Computed values

Al5Ru6Mo [Immm], (001) surface, film 6.3 angstroms in thickness | HISS | work function 4.79 eV
delta-Bi2Pt, (110) surface, film 8.6 angstroms in thickness | v2-sregTM | work function 4.22 eV
TaMoTe4, sheet | PBEsol | work function 4.83 eV
PtCu5 [P2/m], (001) surface, 6.2 Å film | r²SCAN (remark: doubtful) | work function 4.87 eV
WSnS2Se2, Te substituting for Se (2-fold site) in a sheet, 25% Te | LDA (remark: doubtful) | work function 5.84 eV
Ni2As [Fm-3m], (111) surface, film 9.3 angstroms in thickness | HSEsol | work function 4.96 eV
AgLa6Mg5 [Cmmm], (010) surface, film 16.5 angstroms in thickness | PBEsol | work function 3.12 eV
NiSe2 [P-3m1], 2D form, 5L | r²SCAN | work function 5.22 eV
Ba2AgCu [P21/m], (010) surface, 6.9 Å film | PBEsol | work function 2.58 eV
HfO2, (100) surface slab, thickness ~7 Å, Se replacing the outermost O atoms | rev-vdW-DF2 (remark: doubtful) | work function 4.09 eV
IrTiSc [Pnma], (010) surface, film 8.6 angstroms in thickness | PBEsol | work function 3.95 eV
GaFe2Ti3 [P4/mmm], (110) surface, film 8.2 angstroms in thickness | r²SCAN | work function 4.42 eV
AlHf6As2 [P-62m], (10-10) surface, film 12.5 angstroms in thickness | r²SCAN | work function 3.68 eV
In3Mg8 [C2/m], (001) surface, film 11.1 angstroms in thickness | LDA | work function 3.13 eV
LaAg2Zn [R-3m], (10-10) surface, 7.9 Å film | r²SCAN | work function 3.27 eV
SnNi2Sb [P-6m2], (11-20) surface, film 3.9 angstroms in thickness | r²SCAN+rVV10 | work function 4.66 eV
Pd12Mo [Im-3], (001) surface, film 3.7 angstroms in thickness | HSE06 | work function 4.60 eV
AuPdPt2Mg4 [R-3m], (10-10) surface, film 3.9 angstroms in thickness | HSE06 | work function 3.81 eV
AlPd2Sr [P6_3/mmc], (10-10) surface, film 3.8 angstroms in thickness | PBEsol | work function 3.01 eV
Bi2InTi5 [I4/mcm], (100) surface, film 10.6 angstroms in thickness | r²SCAN | work function 4.16 eV
Au2RuY3 [P4/mmm], (110) surface, film 9.8 angstroms in thickness | PBEsol | work function 3.46 eV
Pt4RhTa5 [P4/mmm], (101) surface, film 11.1 angstroms in thickness | r²SCAN+rVV10+SOC | work function 4.71 eV
Mg2Sn5 [P4/mbm], (100) surface, 10.4 Å film | PBEsol | work function 4.07 eV
In2La3, (010) surface slab, thickness ~7 Å, Al replacing the outermost In atoms | v2-sregTM | work function 3.99 eV